Computed values

rev-vdW-DF2 run on Al(CH2CHCH2)(CH3)(a) → Al(CH2CHCH2)(a) + CH3(a), NiAl(110), Al/Ni termination (remark: this method puts whole depositions too far uphill) finished: reaction energy (each species adsorbed separately) = 0.51 eV
HSE06-D3(BJ)//r²SCAN+rVV10 run on amorphous MoO3 with 4.1 OH per nm² (a model of molybdenum's native oxide), MoCl5 adsorbed on a full inhibitor layer of butanethiol (bound by BuSH + OH* → C4H9S* + H2O; 4.1 per nm²), less one molecule per cell,, 1.46 nm² cell (remark: not checked against measurements; one patch of a glass that a learned potential made) finished: molecular adsorption energy (negative if bound) = -1.12 eV